DFT results

Al$_{2}$B$_{5}$N$_{6}$P (space group R3m), (0001)-plane biaxial strain: -1.5%
functional: PBEsol
DOS near E$_{F}$ (about ±0.4 eV): 0.054 states/eV per atom
E(ε) − E(0): 6.743 meV atom⁻¹
average in-plane stress (tensile positive): -9.403 GPa

L12 CrPd$_{3}$, uniaxial [001] strain of -1.5%
functional: PBEsol+SOC
DOS near E$_{F}$ (about ±0.4 eV): 1.191 states/eV per atom
maximum atom-resolved spin moment: 3.059 Bohr magnetons
maximum absolute site-resolved orbital moment m$_{orb}$: 0.017 Bohr magnetons

Fe$_{2}$Al (space group P-3m1)
functional: r2SCAN
DOS near E$_{F}$ (about ±0.4 eV): 0.380 states/eV per atom
near-E$_{F}$ spin polarization: -14.71 %
maximum atom-resolved spin moment: 2.558 Bohr magnetons

Pt$_{5}$S$_{3}$Se$_{5}$Te$_{2}$ (space group P3m1), 8 GPa
functional: LDA (VWN)
DOS near E$_{F}$ (about ±0.4 eV): 0.290 states/eV per atom

La$_{3}$Y$_{3}$Bi$_{3}$Te$_{2}$Se (space group Cm)
functional: r2SCAN
DOS near E$_{F}$ (about ±0.4 eV): 0.469 states/eV per atom
highest Gamma-point phonon wavenumber of the calculated cell: 155.7 1/cm
mixing energy relative to LaYBiTe and LaYBiSe in the R3m structure: 7.329 meV atom⁻¹

LuHfPd$_{2}$ (space group Pm)
functional: r²SCAN+SOC
DOS near E$_{F}$ (about ±0.4 eV): 0.567 states/eV per atom

Zr$_{6}$Ti$_{4}$AgPd (space group I4/mmm)
functional: WC
DOS near E$_{F}$ (about ±0.4 eV): 1.169 states/eV per atom

VIrRh$_{2}$ (space group P4/mmm)
functional: SG4
DOS near E$_{F}$ (about ±0.4 eV): 0.692 states/eV per atom
highest Gamma-point phonon wavenumber of the calculated cell: 282.9 1/cm
mixing energy relative to VIr$_{3}$ and VRh$_{3}$ in the Pm-3m structure: -6.335 meV atom⁻¹

Y3LuSb2Te2 (space group Cm)
functional: HISS
DOS near E$_{F}$ (about ±0.4 eV): 0.341 states/eV per atom
mixing energy relative to Y$_{2}$SbTe and Lu$_{2}$SbTe in the R-3m structure: -0.276 meV atom⁻¹

Zr6NiGa2 (space group P-62m)
functional: r2SCAN
DOS near E$_{F}$ (about ±0.4 eV): 1.027 states/eV per atom
highest Gamma-point phonon wavenumber of the calculated cell: 218.0 1/cm

BaMnCoP$_{2}$ (space group I-4m2)
functional: HSE06
remark: doubtful: the cells may be in different spin or electronic states, so their differences needn't come from the stated change
DOS near E$_{F}$ (about ±0.4 eV): 0.338 states/eV per atom

Hf$_{2}$ZrNb$_{6}$Mo$_{3}$ (space group Cmmm)
functional: PBEsol
DOS near E$_{F}$ (about ±0.4 eV): 1.163 states/eV per atom
G$_{Hill}$: 47.77 GPa
aggregate Young's modulus Y (VRH): 130.8 GPa
highest Gamma-point phonon wavenumber of the calculated cell: 232.2 1/cm
mixing energy relative to HfNb$_{2}$Mo and ZrNb$_{2}$Mo in the P4/mmm structure: 0.733 meV atom⁻¹
Poisson's ratio ν$_{H}$ in the Hill approximation: 0.369

AgPdSn (space group Amm2)
functional: HSE06
DOS near E$_{F}$ (about ±0.4 eV): 0.271 states/eV per atom

Ge$_{3}$Sb$_{2}$Se$_{2}$Te$_{4}$ (space group R3m)
functional: rVV10
DOS near E$_{F}$ (about ±0.4 eV): 0.273 states/eV per atom

Co$_{3}$RuPd$_{4}$Si$_{4}$ (space group I-42m)
functional: PBEsol
DOS near E$_{F}$ (about ±0.4 eV): 0.865 states/eV per atom
near-E$_{F}$ spin polarization: -20.61 %
G$_{Hill}$: 57.75 GPa
aggregate Young's modulus Y (VRH): 158.4 GPa
highest Gamma-point phonon wavenumber of the calculated cell: 428.6 1/cm
maximum atom-resolved spin moment: 0.488 Bohr magnetons

PdPtNi8 (space group P4/m)
functional: PBEsol+SOC
DOS near E$_{F}$ (about ±0.4 eV): 1.518 states/eV per atom
maximum atom-resolved spin moment: 0.662 Bohr magnetons
maximum absolute site-resolved orbital moment m$_{orb}$: 0.105 Bohr magnetons

SrCe$_{3}$Hg$_{4}$ (space group Im-3m)
functional: HSE06
DOS near E$_{F}$ (about ±0.4 eV): 0.741 states/eV per atom
near-E$_{F}$ spin polarization: 17.10 %
maximum atom-resolved spin moment: 1.067 Bohr magnetons

Mg$_{6}$IrRh$_{2}$Cu$_{3}$ (space group C2/m), 3 GPa
functional: LDA (VWN)
DOS near E$_{F}$ (about ±0.4 eV): 0.332 states/eV per atom

Mg$_{2}$Au$_{2}$Al (space group C2/m)
functional: r2SCAN
DOS near E$_{F}$ (about ±0.4 eV): 0.274 states/eV per atom

rhombohedral trinickel carbide
functional: r²SCAN+rVV10
DOS near E$_{F}$ (about ±0.4 eV): 0.575 states/eV per atom

Y$_{2}$Ti$_{3}$MnAl$_{4}$C$_{2}$ (space group Fmmm)
functional: r²SCAN+rVV10
remark: not the ground state
DOS near E$_{F}$ (about ±0.4 eV): 0.508 states/eV per atom
near-E$_{F}$ spin polarization: 20.08 %
maximum atom-resolved spin moment: 2.705 Bohr magnetons

TiNb$_{2}$Al$_{9}$ (space group Fmmm), 7.5 GPa
functional: LDA (VWN)
DOS near E$_{F}$ (about ±0.4 eV): 0.277 states/eV per atom

Y$_{3}$Ga$_{5}$O$_{4}$ (space group C2)
functional: TM
DOS near E$_{F}$ (about ±0.4 eV): 0.300 states/eV per atom

HfMoZrCN$_{2}$ (space group Cmcm), 4 GPa
functional: optB88-vdW
DOS near E$_{F}$ (about ±0.4 eV): 0.539 states/eV per atom

Ti$_{4}$S$_{5}$Te$_{3}$ (space group P3m1)
functional: LDA
DOS near E$_{F}$ (about ±0.4 eV): 0.501 states/eV per atom

Mg$_{2}$Nb$_{2}$IBr$_{7}$ (space group Cm)
functional: LDA
DOS near E$_{F}$ (about ±0.4 eV): 0.430 states/eV per atom

Ca$_{5}$NbO$_{6}$ (space group C2/m), uniaxial [100] strain of +1.2%
functional: optB86b-vdW
DOS near E$_{F}$ (about ±0.4 eV): 0.485 states/eV per atom

Sn$_{5}$HgSe$_{6}$ (space group C2/m)
functional: PBEsol
DOS near E$_{F}$ (about ±0.4 eV): 0.290 states/eV per atom
G$_{Hill}$: 18.17 GPa
aggregate Young's modulus Y (VRH): 49.29 GPa
Poisson's ratio ν$_{H}$ in the Hill approximation: 0.356
polycrystalline longitudinal sound velocity: 3.452 km/s
polycrystalline transverse sound velocity: 1.632 km/s

Zr$_{3}$TaC (space group Pm-3m)
functional: PBEsol
DOS near E$_{F}$ (about ±0.4 eV): 0.939 states/eV per atom

Zr$_{2}$As$_{2}$TeSe (space group Imm2)
functional: LAK
DOS near E$_{F}$ (about ±0.4 eV): 0.190 states/eV per atom

TaNbW$_{8}$Mo$_{2}$ (space group Cm)
functional: rSCAN
DOS near E$_{F}$ (about ±0.4 eV): 0.410 states/eV per atom

Ni$_{6}$SnSb (space group P-6m2)
functional: r²SCAN+rVV10
DOS near E$_{F}$ (about ±0.4 eV): 0.742 states/eV per atom